crystal	space group	case	theory	result
cubic hafnium nitride HfN	Fm3̄m, No. 225	Bi replacing Hf	r²SCAN	Bader charge of Bi 1.53 e; magnetic moment of Bi 0 μB; relaxation volume 9.6 Å³; shortest Bi-N distance 2.37 Å
tetragonal tantalum nitride Ta₄N₅	I4/m, No. 87	Bi replacing Ta	r²SCAN	Bader charge of Bi 1.70 e; magnetic moment of Bi 0 μB; relaxation volume 13.2 Å³; shortest Bi-N distance 2.25 Å
cubic IrAl intermetallic	Pm3̄m, No. 221	vacancy-mediated Bi diffusion, replacing aluminum, with an aluminum-site vacancy as its partner	r²SCAN	Bader charge of Bi (at the transition state) 0.70 e; magnetic moment of Bi (at the transition state) 0 μB; relaxation volume (at the transition state) 13.9 Å³; shortest Bi-Ir distance (at the transition state) 2.67 Å; shortest Bi-Al distance (at the transition state) 2.90 Å